First-principles data

MgCr2O4 [Fd-3m], temperature: 300, mass of: Cr, mass: 27.0 | Boltzmann equation in r2SCAN, with Cr's mass set to 27 (remark: without scattering by spins) | b-direction κ<sub>ph</sub> at room temperature from the Peierls–Boltzmann equation at the r²SCAN level, with one element assigned a different atomic mass: 62.70 W/m-K | lattice thermal conductivity along the c axis at room temperature (BTE, r2SCAN, one element's mass modified): 62.70 W/m-K
Ge3 Mn1 O8 [Cmmm], temperature: 300, mass of: Mn, mass: 47.9 | Boltzmann equation in r2SCAN, with Mn's mass set to 47.9 (remark: without scattering by spins) | b-direction κ<sub>ph</sub> at room temperature from the Peierls–Boltzmann equation at the r²SCAN level, with one element assigned a different atomic mass: 31.70 W/m-K | lattice thermal conductivity along the c axis at room temperature (BTE, r2SCAN, one element's mass modified): 49.27 W/m-K